{"formula": "amorphous SiO2 of low density", "case": "one Kr atom, at one cell's bottleneck, in a ring of 8 Si and 8 O atoms, centred 2.36 Å from the nearest atom of the undisturbed glass, closest contact Kr to O 2.78 Å", "xc": "transition-state theory on r2SCAN+rVV10", "remark": "not checked against measurements; the glass is a bond-switching model; uncertain by an order of magnitude or more; a real film may be far more permeable", "base-10 logarithm of the gas permeability of that cell in mol/(m·s·Pa) at 200 °C in the dilute limit": -25.2, "base-10 logarithm of the gas permeability of that cell in mol/(m·s·Pa) at 400 °C in the dilute limit": -21.9, "base-10 logarithm of the gas permeability of that cell in mol/(m·s·Pa) at 900 °C in the dilute limit": -18.6}